Computed values

At the r²SCAN+rVV10//rev-vdW-DF2 level, CH3C(CH3)O adsorbed on Ir(111) (remark: the same calculation in rev-vdW-DF2 missed its lab check on binding energies) shows a G_ads (harmonic), 10 Pa, 200 °C of 0.34 eV, a G_ads (harmonic), 10 Pa, 300 °C of 0.64 eV and a G_ads (harmonic), 10 Pa, 400 °C of 0.93 eV. According to RPBE//rev-vdW-DF2, CH3CHCH2 on Si-terminated h-MoSi2(10-11) (remark: the same calculation in rev-vdW-DF2 missed its lab check on binding energies) has a G_ads (harmonic), 10 Pa, 200 °C of 0.66 eV, a G_ads (harmonic), 10 Pa, 300 °C of 0.94 eV and a G_ads (harmonic), 10 Pa, 400 °C of 1.21 eV.